1. ordered Mg0.5Cd0.5O (Pmmn), (100)-oriented surface, film thickness 9.4 Å: GGA-PBEsol theoretical direct band gap 0.279 eV
2. Ba5 Sr2 (R-3m), (11-20)-oriented surface, film thickness 10.2 Å: HSE (remark: doubtful: it includes the strain energy of another functional's geometry) surface energy γ 0.3 J m⁻²